First-principles data

According to MS2, I4Li2Mg in #12 (remark: doubtful: it includes the strain energy of another functional's geometry) has an E_f of -1.31 eV per atom.
According to PET-OMat-S (machine-learned potential), Mo2Ta3 in #139 has an E_f of -0.16 eV per atom.
According to PBEsol, MnOs5V4 in #38 has an E_f of -0.11 eV per atom.
According to r2SCAN, Ba2CaNa3P2Sb in #38 has an E_f of -0.97 eV per atom.